Computed values

compound; symmetry; case; functional; WF [eV]
Ag9Cu; P4/m, tetragonal; (110) face, 9.0 Å film; LDA; 4.38
Pt5WZn4; P4/mmm, tetragonal; (110) face, 7.9 Å film; r2SCAN; 4.82
CHfNTa; R-3m, rhombohedral; (11-20) face, 6.3 Å film; r2SCAN; 3.57
Ca3Y; P4/nmm, tetragonal; (110) face, 8.0 Å film; HISS; 2.71
Rh2Ta; I4_1/amd, tetragonal; (001) face, 6.0 Å film; PBEsol; 4.83
CuNi3Ti2; P-3m1, trigonal; (11-20) face, 8.3 Å film; HSE06; 4.20
Nb4Si3W; I4/mcm, tetragonal; (101) face, 11.2 Å film; PBEsol; 4.11
Ag2Co2Cu; R3m, rhombohedral; (11-20) face, 6.6 Å film; PBEsol; 4.45